Computed values

Crystal; Theory; Remark; Result
aluminum nitride (10-10) deposited on Cu2CdSiS4(110); r2SCAN+rVV10; -; "W_sep 0.91 J/m2; shortest film–substrate distance 1.97 Å; interfacial dipole -0.69 eV"
Pd16S7(110) deposited on gallium antimonide (110); r2SCAN+rVV10; this method failed a lab check: work of separation; W_sep 2.06 J/m2
cadmium(0001) deposited on ferroelectric orthorhombic zirconia(210); r2SCAN+rVV10; this method failed a lab check: work of separation; W_sep 0.69 J/m2
Fm-3m RbF(100) on Amm2 BaTiO3(100); r2SCAN+rVV10; -; "W_sep 1.75 J/m2; shortest film–substrate distance 2.06 Å; interfacial dipole -2.69 eV"
bismuth telluride (0001) deposited on strontium tungstate (001); r2SCAN+rVV10; -; "W_sep 0.27 J/m2; shortest film–substrate distance 3.17 Å; interfacial dipole -0.18 eV"
hafnium(10-11) deposited on Ga4GeO8(001); r2SCAN+rVV10; this method failed a lab check: work of separation; W_sep 4.08 J/m2
hexagonal cadmium selenide (10-10) deposited on cesium sulfide (101); r2SCAN+rVV10; -; "W_sep 0.39 J/m2; shortest film–substrate distance 2.42 Å; interfacial dipole 1.88 eV"
YCu5(0001) deposited on magnesium tetraboride (100); r2SCAN+rVV10; this method failed a lab check: work of separation; W_sep 2.34 J/m2
P-1 In4Sn3O12(001) on R-3m KLaTe2(0001); r2SCAN+rVV10; -; "W_sep 0.82 J/m2; shortest film–substrate distance 2.49 Å; interfacial dipole 3.22 eV"
BaNbO3(110) deposited on yttrium monosilicide (010); r2SCAN+rVV10; -; "W_sep 1.61 J/m2; shortest film–substrate distance 2.14 Å; contact potential difference Φ(BaNbO3) − Φ(YSi) 0.52 eV"
I-42d ZnSnP2(101) on I-42d ZnGeAs2(101), fit 3; r2SCAN+rVV10; -; "W_sep 1.86 J/m2; shortest cross-interface distance d_min 2.34 Å; interfacial dipole 0.06 eV"
trigonal silicon nitride (10-10) deposited on indium antimonide (110); r2SCAN+rVV10; -; "W_sep 0.95 J/m2; shortest film–substrate distance 2.12 Å; interfacial dipole 0.38 eV"